Simulation summary

[DFT-HSE06] vacant O site near the interface of orthorhombic-phase HfO2(100) on amorphous SiO2, 5.9 Å into the amorphous SiO2 from interface 2, at a site bonded to 2 Si (remark: one site in one model; a metastable level; this method missed its lab check; includes rebonding): optical (+1 → 0) transition level above the o-HfO2 VBM = 3.00 eV, lattice relaxation energy following the vertical +1 → 0 transition = 2.29 eV, total mass-weighted displacement, +1/0 = 2.6 amu^½ Å